DFT results

wurtzite GaN (space group P63mc), Mn on Ga's site next to Sc on Ga's site, charge 0, spin 2, about Cs symmetry, nucleus: Ga with 4 N at 1.93 to 1.96 Å, 3.22 Å from the atom with the most spin, mean of 2 alike by DD-PBE0 on HSE06 geometries (remark: the isotropic part lacks core polarization) -> gallium-69 contact hyperfine constant 19.3 MHz, ⁶⁹Ga anisotropic hyperfine parameter b (A∥ = a + 2b) 1.46 MHz
monoclinic gallium oxide, defect pair of a Be atom occupying a Ga lattice site and a Si atom occupying a Ga lattice site (Be_Ga–Si_Ga), charge +1, spin 1/2, on the Ga site with 4 O at a mean 1.84 Å and the Ga site with 4 O at a mean 1.84 Å, about Cs symmetry, nucleus: Ga with 4 O at 1.83 to 1.89 Å, 4.37 Å from the atom with the most spin by PBEsol on HSE06 geometries (remark: the isotropic part lacks core polarization) -> gallium-69 contact hyperfine constant -3.88 MHz, ⁶⁹Ga anisotropic hyperfine parameter b (A∥ = a + 2b) 0.17 MHz